Simulation summary

sublimation 1/2 Al2(C5H10N)2H4(s) → AlC5H12N(g) (C5H10N has SMILES C1CC[N-]CC1), molecular crystal, space group P21/c, Z = 2 in the primitive cell; rev-vdW-DF2 (remark: this method missed its lab check on differences between like compounds; probably too high, as the crystal has no thermal expansion or disorder; a very soft mode may overstate the entropy and pressure); ΔS_sub(298 K, 1 bar) 206 J/(mol K)
the reaction CH3CH* → CH3C* + H* on Si-terminated HfSi(210) (axes b < c < a); rev-vdW-DF2 (remark: this method missed its lab check); activation barrier relative to the adsorbed reactant 1.05 eV
Si (space group Fd-3m, No. 227), Si-site As impurity at the Frank partial bounding an extrinsic stacking fault, Burgers vector 1/3⟨111⟩, line along ⟨110⟩, fault plane (111), core structure: 5/7 ring, with every atom fourfold, one defect per 15.4 Å of line; dielectric-dependent r²SCAN hybrid on r²SCAN geometries (remark: the same calculation in r2SCAN missed its lab check); defect–dislocation binding energy for q = +1, positive for attraction 0.33 eV
a-InGaZnO4 (cooled at 3 K/ps) with interstitial O, at a site where it rests at charge 0 as a peroxide ion, with O bonded to Ga at 2.04 Å, Zn at 2.13 Å, In at 2.27 Å, and O bonded to In at 2.16 Å, In at 2.20 Å, Fermi level at the conduction band minimum, against ½O2; DD-PBE0 (remark: a learned potential made the glass; not checked against measurements, and a related check on crystals missed; one site in one model; includes a lasting rearrangement of the glass); defect formation energy, q = 0 0.59 eV
LuPd2Si2 (space group I4/mmm), r2SCAN structure; PBEsol; vF (Fermi-surface average) 6.60 ×10⁵ m/s
rs-Al0.75Sc0.25N with 12.5 cation% Gd, relaxed lattice parameters and positions (zero stress), one Al30Sc12Gd6N48 SQS, no configurational averaging; HSE06 on r²SCAN+rVV10 geometries (remark: not checked against measurements; 4f levels left out); E_VBM − E_VBM(wurtzite), aligned at the anions 1.03 eV; conduction-band offset relative to the wurtzite phase, aligned at the anions -1.16 eV
α-Al, migration of the Ta_Al–Vac_Al pair, path: the lowest for long-range travel; PBEsol (remark: this method missed its lab check); minimum eigenvalue of ΔPij = Pij(saddle) − ⟨Pij(ground state)⟩, averaged over orientations, P being the elastic dipole tensor (positive for expansion) -4.1 eV; intermediate principal component of the activation elastic dipole, saddle point minus orientation-averaged ground state (positive if it expands the crystal) -1.5 eV; largest principal value of the saddle-point elastic dipole tensor relative to the orientationally averaged ground-state dipole tensor (positive for lattice expansion) 6.9 eV
bare Cu(111), MoOCl4 adsorbed, 0.88 nm² cell, gas at 10 Pa; transition-state theory on r²SCAN+rVV10; log10 of the equilibrium site occupancy (fraction of sites) by the intact molecule at 250 °C, neglecting reactions 0.0
(Gd, Ce)-codoped ZrO2 in the antipolar Pbca structure (6.25% and 3.12% cation substitution, respectively, with compensating vacancies at 1.56% of O sites), relaxed lattice parameters and positions (zero stress), one Zr29Gd2CeO63 SQS, no configurational averaging; r²SCAN+rVV10; effective coordination number of Gd 6.8; average bond distance of Gd to its bonded neighbors 2.311 Å; effective coordination number of Zr 6.7; average bond distance of Zr to its bonded neighbors 2.147 Å; effective coordination number of Ce 6.7; average bond distance of Ce to its bonded neighbors 2.284 Å
aqueous Si-O scission with H2F3⁻ as the etching species (Si(OSiH3)3-OH cluster for SiO2), microsolvated by 3 extra waters, 1 mol/L etchant, associative route; LC-ωPBE-D3(BJ)/SMD//B3LYP-D4 (remark: this method missed its lab check); Gibbs free energy of activation ΔG‡ at 25 °C for the greatest climb from the reactants or any previously reached minimum 58.4 kJ/mol; base-10 logarithm of the per-bond Eyring rate in s⁻¹ at 25 °C and an etchant concentration of 1 mol L⁻¹ 2.6
polar o-phase (Pca21) HfO2 (100) film with 6 layers of metal ions and vacuum on both sides, polar axis: c, adsorbed H2O: 4 per face, cell area: 25 Å²; r²SCAN+rVV10 (remark: not checked against measurements); tensile (+) or compressive (−) surface stress along the cell's 5.01 Å axis -0.17 N/m; diagonal component of the surface stress tensor perpendicular to the 5.01 Å lattice vector (tension taken as positive) -2.05 N/m; absolute shear surface stress along the 5.01 Å lattice vector 0.38 N/m
rutile TiO2 supercell (8 formula units) with 1 Mg and 2 Ta substituting for Ti atoms, most stable configuration found, fully relaxed cell, orthorhombic Imm2; DD-PBE0 on r²SCAN+rVV10 geometries (remark: not checked against measurements); calculated bandgap 3.4 eV
amorphous In-Ga-O with In:Ga = 1:2, O atom (bonded to 3 Ga; 3.01 Å from the defect) at an O vacancy holding two H (charge +2; as one H on metal and a hydroxyl; the missing O was bonded to 4 Ga; nearest metals Ga at 1.8 Å, Ga at 2.0 Å, Ga at 2.2 Å, Ga at 2.2 Å and Ga at 3.3 Å); HSE06 on r²SCAN geometries (remark: such values missed their lab check; a learned potential made the glass); ¹⁷O quadrupole coupling constant (C_Q) -6.17 MHz
α-quartz SiO2 (space group P3221, No. 154), Os_Si, total spin moment of 3 μB in the -1 charge state and 2 μB in the -2 charge state, with a metastable structure in the -2 charge state; HSE06 (remark: such barriers missed their lab check, and real ones can be far lower); classical electron-capture energy barrier from the crossing of the configuration-coordinate curves, initial charge -1 0.11 eV; Eb (Marcus), electron capture, q = -1 0.11 eV
gas-phase dissociative ionization e⁻ + AuMe(PF3) → Au(PF3) + CH3⁺ + 2 e⁻; PBE0-D3(BJ)//ωB97X-D3(BJ) (remark: not checked against measurements); thermochemical threshold at 0 K 13.26 eV
solid V(acac)2O, molecular crystal, space group P-1, Z = 2 in the primitive cell; PBE0-D4//rev-vdW-DF2 (remark: the same calculation in rev-vdW-DF2 missed its lab check on differences between like compounds; melting and decomposition are ignored; this method overstates metal-organics' vapor pressures, on average over tenfold); log10 of the vapor pressure in Pa at 25 °C -4.2; log10 of the vapor pressure in Pa at 125 °C 1.3; log10 of the vapor pressure in Pa at 175 °C 3.2; log10 of the vapor pressure in Pa at 225 °C 4.6; temperature at which the vapour pressure of the solid reaches 1 Torr 418 K
PdTiSi (space group Pnma, No. 62), r²SCAN geometry, b < a < c setting; r²SCAN + Boltzmann transport with a constant mean free path (remark: this method missed its lab check; a component's sign depends on the scattering that is assumed); normal Hall coefficient at 295 K (low field along a, negative for n-type conduction) 11.2 ×10⁻¹⁰ m³/C; ordinary RH (B ∥ b, B → 0, 295 K) 96.4 ×10⁻¹⁰ m³/C; ordinary part of the weak-field Hall coefficient at 295 K for H//c (RH < 0 if electron-like) 39.7 ×10⁻¹⁰ m³/C; orientationally averaged weak-field ordinary Hall coefficient at 295 K 49.1 ×10⁻¹⁰ m³/C
the aqueous cleavage of the Si-N bond of Si(NHSiH3)2F-NHSiH3 (a cluster model of silicon nitride) by F⁻, 3 further explicit waters, etchant at 1 mol/L, associative path; ωB97M-V/SMD//B3LYP-D4 (remark: this method missed its lab check); third-intermediate (adduct) electronic energy relative to the reactants at infinite separation -43.6 kJ/mol; relative electronic energy of intermediate 4 (adduct, separated reactants = 0) -43.7 kJ/mol; relative electronic energy of TS4 (Si–N bond breaking, separated reactants set to zero) -40.4 kJ/mol; electronic energy of the post-reaction complex with respect to the separated reactants -106.6 kJ/mol
pristine Pt(111), one impact of a neutral 6.8 eV Xe atom, angle to normal: 30°, impact parameters: 0.97 Å and 1.60 Å (two top-layer Pt atoms), slab temperature: 0 K, depth origin: topmost host atom, positive downward; r²SCAN molecular dynamics (remark: one trajectory, not a mean); total kinetic energy of the slab atoms after 1.3 fs 0.00 eV; total kinetic energy of the slab atoms after 24 fs 0.00 eV; total kinetic energy of the slab atoms after 44.4 fs 0.00 eV; total kinetic energy of the slab atoms after 65.1 fs 0.01 eV; total kinetic energy of the slab atoms after 88.9 fs 0.78 eV; total kinetic energy of the slab atoms after 94 fs 1.45 eV
zinc blende Al0.75Sc0.25N with Zn on 8.33% of the cation sites and Si on 8.33% of the cation sites, stress-free, one quasi-random Al28Sc12Si4Zn4N48 cell; r²SCAN (remark: not checked against measurements); energy referenced to the wurtzite polymorph 94.7 meV per formula unit
V_O–H complex near the a-SiO2/a-InGaZnO4 interface, model 2, within non-crystalline InGaZnO4, 0.5 Å from interface no. 2; HSE06 (remark: one site in one model; not checked against measurements); detachment energy of hydrogen as a free atom, with the charge state staying at +1 4.23 eV
pristine W(100), one impact of a neutral 8 eV He atom, target at 0 K, bombarded at normal incidence, line of incidence 1.86 and 1.91 Å from two W atoms in the top surface plane, depth zero at the highest host atom, negative on the vacuum side; r²SCAN molecular dynamics (remark: one trajectory, not a mean); projectile–nearest-atom separation at 0.7 fs 3.51 Å; projectile–nearest-atom separation at 4 fs 2.98 Å; projectile–nearest-atom separation at 7.4 fs 2.51 Å; projectile–nearest-atom separation at 10.9 fs 2.13 Å; projectile–nearest-atom separation at 14.7 fs 1.89 Å; projectile–nearest-atom separation at 19.3 fs 1.62 Å
aqueous Si-O bond rupture in the Si(NH2)3-OSiH3 cluster model of Si oxynitride with HF as the etching species, microsolvated by 3 extra waters, 1 mol/L etchant, associative route; ωB97M-V/SMD//B3LYP-D4 (remark: this method missed its lab check); ΔG(separated reactants → adduct IM3) at 25 °C -64.3 kJ/mol; Gibbs free energy change at 25 °C on going from the separated reactants to transition state 4 (breaking of the Si-O bond) 2.8 kJ/mol; Gibbs free energy of the product complex relative to the separated reactants at 25 °C -66.0 kJ/mol
a-In–Ga–Zn–O with cation ratio In:Ga:Zn = 1:2:1, O atom (bonded to 1 In, 2 Ga and 1 Zn; 3.13 Å from the defect) at an O vacancy (charge 0; the missing O was bonded to 1 In, 2 Ga and 1 Zn; nearest metals Ga at 1.6 Å, In at 1.7 Å, Ga at 2.5 Å, Zn at 2.6 Å and In at 3.8 Å); LAK on r²SCAN geometries (remark: such values missed their lab check; a learned potential made the glass); ¹⁷O quadrupole coupling constant (C_Q) 1.83 MHz
gas-phase dissociative ionization e⁻ + Ru(CO)2(CNMe) → Ru(CO)(CNMe) + CO⁺ + 2 e⁻, CNMe: methyl isocyanide; ωB97M-V//ωB97X-D3(BJ) (remark: not checked against measurements; a ground state's spin is unsure); thermochemical threshold at 0 K 16.00 eV
amorphous Ta2O5 surface with an OH density of 4.7 nm⁻², reaction [C2H3O2]* + MoCl5 → Cl* + [C2H3O2]MoCl4* at a full inhibitor layer of acetic acid (bound by AcOH + OH* → C2H3O2* + H2O; 3.9 per nm²), less one molecule per cell,, cell footprint 1.27 nm²; rev-vdW-DF2//r²SCAN+rVV10 (remark: not checked against measurements; a higher saddle may lie on the way; an unconfirmed saddle; one patch of a glass that a learned potential made; other bonds change too; the slab has a lower form); apparent barrier (transition state vs. separated reactants) -0.92 eV; Ea from the adsorbed state 0.49 eV
a-HfO2 on a-SiO2 (model 2), Hf atom (bonded to 5 O at 1.91 to 2.38 Å; 1.3 Å into the amorphous HfO2 from the interface) in a stack; PBEsol ΔSCF on HSE06 geometries (remark: atoms' shifts narrowly missed their lab check; one small model of the interface; the frozen core made Hf's shifts 21% too large in test molecules); Hf 4f CLS vs. mean BE inside a-HfO2 0.20 eV; ΔEB(Hf 4f, initial state) relative to the amorphous HfO2 interior mean -0.04 eV; core-hole screening contribution to the Hf 4f shift with respect to the average line in the interior of the amorphous HfO2 0.24 eV
one He atom on defective freestanding ML h-BN (single V_N), the relaxed defect's two sides differ, and one is called the upper; transition-state theory on HSE06-D3(BJ) on r²SCAN+rVV10 geometries (remark: not checked against measurements; rough, by a factor of ten or more; no tunnelling); log₁₀ of the per-pore translocation rate in s⁻¹ from gas at 25 °C and 1 bar -55.7; log₁₀ of the per-pore translocation rate in s⁻¹ from gas at 400 °C and 1 bar -20.9
pristine (-111) facet of monoclinic-phase ZrO2, ordered monolayer of the thiol C6H6S (R-SH → RS* + H*, R = phenyl, H* on a surface anion), areal density 2.25 nm⁻², 1-molecule supercell; rev-vdW-DF2 (remark: this kind of calculation missed its lab check; such changes were mostly too negative); coating-induced work function change Δφ from the vacuum level shift under flat-band conditions -0.51 eV
clean (0001) face of Al2O3 in the alpha phase, Ti atom (bonded to 4 Cl, and to 3 O of the surface) of intact adsorbed TiCl4, surface coverage 0.73 nm⁻²; HSE06 ΔSCF on r²SCAN+rVV10 geometries (remark: its lab check passed, but had no case like this; partly dissociated, with a bond stretched by over 18%; its calibration, in a metal, may not carry over; less sure, as electrons probably drifted into a level that the hole pulls down; less sure for a transition metal in a compound); binding energy Eb of the titanium 2p3/2 level with respect to the vacuum level of the surface without adsorbates (calibrated to one measured line) 463.72 eV
bare WC(0001), ending in W, reaction aniline → NHPh* + H* (by N-H scission), cell footprint 0.88 nm²; r²SCAN+rVV10; N–H separation at the saddle point for the bond that breaks 1.42 Å; lower bound on the magnitude of the imaginary vibrational frequency at the transition state 1421 cm^-1; ZPE correction to the transition-state energy, relative to the separated reactants -0.27 eV
aqueous-phase reaction Si(SiH3)(SnH3)(OH)-SiH3 + HF2⁻ (Si–Si cleavage, SiGeSn cluster model), microsolvated by 3 extra waters, 1 mol/L etchant, associative route; r²SCAN-D4/SMD//B3LYP-D4 (remark: this method missed its lab check; the change with temperature is unreliable; B3LYP-D4 and ωB97M-V disagree, so the saddle may be misplaced); base-10 logarithm of the per-bond Eyring rate in s⁻¹ at 80 °C and an etchant concentration of 1 mol L⁻¹ -1.7